First-principles data

Sr4SnSi2GeO12 (P1) was studied in evGW0@r2SCAN, where its calculated bandgap energy equals 5.71 eV. Within HSE06 hybrid DFT, Ga2Te3 (I41md) (-0.75% biaxial strain in the (001) plane) is found to have a calculated bandgap energy of 1.68 eV. As measured, unstrained Ga2Te3 (sphalerite type, F-43m) has a band gap of 1.1 eV.